DFT results

- tetragonal AlFeGe (space group I4mm): r2SCAN compression modulus 134 GPa
- Ca2TaMoO6 (space group P21/c): r2SCAN+U compression modulus 174 GPa
- trigonal Zr2Te2Se (space group P-3m1): r2SCAN+rVV10 compression modulus 40 GPa
- rhombohedral PdCaF6 (space group R-3): r2SCAN compression modulus 21 GPa
- cubic V2Dy2O7 (space group Fd-3m): r2SCAN+U compression modulus 216 GPa
- tetragonal Sn4RuMg (space group I4/mcm): r2SCAN compression modulus 85 GPa
- monoclinic AlAu4Mn (space group C2/m): r2SCAN compression modulus 138 GPa
- Zr2S3 (space group R-3): r2SCAN compression modulus 80 GPa
- Sr2Pd6SnP (space group R-3m): r2SCAN compression modulus 90 GPa
- tetragonal Pt2PdTi2 (space group P4/mbm): r2SCAN compression modulus 193 GPa
- tetragonal Bi2RhZr4 (space group I4/mcm): r2SCAN compression modulus 86 GPa
- orthorhombic RuCuF7 (space group Imma): r2SCAN compression modulus 19 GPa
- orthorhombic SnIr3Mg2 (space group Cmmm): r2SCAN compression modulus 180 GPa
- orthorhombic NiMg4La (space group Pmma): r2SCAN compression modulus 47 GPa
- MgScGaO4 (space group Imma): r2SCAN compression modulus 180 GPa
- BaAuZn3 (space group I4mm): r2SCAN compression modulus 56 GPa
- rhombohedral AgPt2RhBa6 (space group R3): r2SCAN compression modulus 23 GPa
- MgPt5Sb (space group P4/mmm): r2SCAN compression modulus 189 GPa
- tetragonal Ga8RhMg2 (space group P4/mmm): r2SCAN compression modulus 71 GPa
- tetragonal Al5PdCo2Ti2 (space group P4/mbm): r2SCAN compression modulus 149 GPa
- cubic CrBa2SbO6 (space group Fm-3m): r2SCAN+U compression modulus 162 GPa
- α-Hg3K2Ge2S8: r2SCAN+rVV10 compression modulus 24 GPa
- orthorhombic GaCo2Hf2 (space group Immm): r2SCAN compression modulus 156 GPa
- orthorhombic RhZr3N (space group Cmcm): r2SCAN compression modulus 171 GPa
- triclinic SnTiCa2Si2O10 (space group P-1): r2SCAN compression modulus 128 GPa
- monoclinic CuPt3Y4 (space group Pm): r2SCAN compression modulus 99 GPa
- hexagonal PdGdP (space group P63/mmc): r2SCAN compression modulus 120 GPa
- tetragonal RhRuBa2Ge2 (space group P-4m2): r2SCAN+rVV10 compression modulus 30 GPa
- tetragonal AlGaRh2Fe2Ti2 (space group P-4m2): r2SCAN compression modulus 214 GPa
- tetragonal Ca2BN2 (space group I4/mmm): r2SCAN compression modulus 63 GPa
- orthorhombic GaCoHo (space group Pnma): r2SCAN compression modulus 83 GPa
- orthorhombic La2GeP (space group Cmcm): r2SCAN+rVV10 compression modulus 72 GPa